DFT results

methylated a-SiO2 (SiOCH model) with 2.8 Si-CH3 and 1.4 OH per nm², reaction O-[C5H15N2Si]* + Ru(EtCp)2 → O-Ru(EtCp)* + [C5H15N2Si]EtCp (Ru(EtCp)2 = bis(ethylcyclopentadienyl)ruthenium) at a full inhibitor layer of tris(dimethylamino)(methyl)silane (bound by SiMe(NMe2)3 + H* → SiC5H15N2* + C2H7N; 0.7 per nm²), 1.45 nm² surface unit cell, gas-phase pressure of 10 Pa by transition-state theory on ωB97M-V//r2SCAN+rVV10 (remark: not checked against measurements; from a constrained structure, not a true saddle; one patch of a glass that a learned potential made; the slab may have a lower form; with estimated vibrations) → log10 of the rate constant of the reaction from the adsorbed state in s⁻¹ (250 °C) -28.6
dissociation of OsOF into OsO and F in the gas phase by ωB97M-V//ωB97X-D3(BJ) (remark: not checked against measurements; a ground state's spin is unsure; spin-contaminated; lacks the spin-orbit correction) → bond dissociation energy at 0 K 5.76 eV
oxygen vacancy (V_O) close to the interface between amorphous Al2O3 and amorphous InGaZnO4, 5.1 Å into the amorphous Al2O3 from interface 2, total charge +2, reaction: H in the O vacancy + H on a nearby anion → the vacancy + H2 by HSE06 (remark: one path at one site in one model; the products have a lower arrangement; not checked against measurements) → reverse barrier 0.10 eV, reaction energy (final less initial state) 0.96 eV
amorphous mixed oxide of indium, gallium and zinc in the atomic proportions 3:2:1, Ga atom (bonded to 4 O at 1.84 to 1.89 Å), melt-quench model no. 1, without defects by HSE06 on r2SCAN geometries (remark: such values missed their lab check; a learned potential made the glass) → quadrupole coupling C_Q of ⁷¹Ga 20.4 MHz